Simulation summary

With HSE06 on r2SCAN+rVV10 geometries, we obtain for a free-standing ZrO2 slab (parent phase: polar orthorhombic Pca21, orientation: (111), cation layers: 3) (bulk P along [001], 4 surface oxygen per face per 46 Å² cell replaced, each by 2 fluorine atoms) (remark: not checked against measurements; it may have no barrier to the lower form; only metastable; the k-mesh can miss a band edge) an ionisation energy (polarization's positive face) of 10.32 eV, an ionisation energy (polarization's negative face) of 10.90 eV, an electron affinity (polarization's positive face) of 4.46 eV, an electron affinity (polarization's negative face) of 5.04 eV and a calculated band gap (counting any surface states) of 5.86 eV.
With r2SCAN+rVV10, we obtain for a free-standing (101) slab of tetragonal (P42/nmc) HfO2 with 6 cation layers (orientation given for a 3.6 × 3.6 × 5.2 Å bulk cell, 1×2 slab cell, adsorbate-free) (remark: not checked against measurements; it may have no barrier to the lower form; only metastable; the k-mesh can miss a band edge) an ionisation energy (mean of both faces) of 7.29 eV, an electron affinity (mean of both faces) of 2.34 eV and a calculated band gap (counting any surface states) of 4.95 eV.
Calculations on an antipolar Pbca Hf0.5Zr0.5O2 (010) slab in vacuum (6 cation layers) (cations ordered in alternating Hf and Zr planes, 5 H2O added to each face of the 51 Å² surface cell, Miller indices for a 10.0 × 5.2 × 5.1 Å cell) with one-shot HSE06 on r2SCAN+rVV10 orbitals and geometries (remark: not checked against measurements; some molecules are loosely bound and turn easily; sensitive to the arrangement of H; the k-mesh can miss a band edge) yield an ionisation energy (face with the higher vacuum level) of 6.85 eV, an ionisation energy (face with the lower vacuum level) of 6.65 eV, an electron affinity (face with the higher vacuum level) of 1.12 eV, an electron affinity (face with the lower vacuum level) of 0.92 eV and a calculated band gap (counting any surface states) of 5.73 eV.